Simulation summary

NH2NH on the (211) surface of rhodium precovered with 2.8 CH2CHCH2 species per nm², in-plane cell area 1.07 nm² by rev-vdW-DF2 (remark: the layer rearranges into a higher form than its reference, and a lower one may exist) -> shortest interfacial N–Rh bond, adsorbate N to surface Rh 2.08 Å, d(N–H) in the adsorbate 1.03 Å, N–N bond distance in the adsorbate 1.46 Å